ZnSe [P6_3mc, no. 186]; r²SCAN+rVV10; ρ: 5.34 g/cc; E_compound − E_competing phases: -494 meV per atom; cohesive energy (E_coh): 3.02 eV/atom; vs measured: ZnSe (F-43m): cohesive energy 125 kcal/mol; ZnSe (zincblende, F-43m): density 5.262 g/cm³
karrooite (Ti2MgO5); derived from HSE06, and from the study of self-trapping (r²SCAN, with the carrier's self-interaction removed), with any spin-orbit correction; calculated energy gap, corrected for any spin-orbit coupling, minus the depth of the self-trapped hole (STH) state measured from the VBM: 2.43 eV
Cu2Gd [Imma, no. 74]; r²SCAN; elongation of the equilibrium crystal shape: 1.07; flatness of the crystal's equilibrium form: 1.143; Wulff area ratio A_{hkl}/A_total for the dominant form: 40 %; weighted surface energy of the Wulff shape: 1.23 J m⁻²; nanoparticle formation energy (size 5 nm): -0.027 eV/atom; sphericity of the Wulff shape: 0.95
K3Ca2F7 [I4/mmm]; r²SCAN+rVV10; modulus of elasticity in shear: 23 GPa; modulus of elasticity: 59 GPa